Calculated properties

HSE06 run on hexagonal La2O3 [P-3m1], Y on La's site next to interstitial O, in its lowest form at each charge (remark: not checked against measurements) finished: (+2/0) transition level above the valence band = 1.07 eV, dε(+2/0)/dP, referenced to the VBM = -27 meV/GPa, pressure derivative of the (+2/0) level depth below the conduction-band minimum = 33 meV/GPa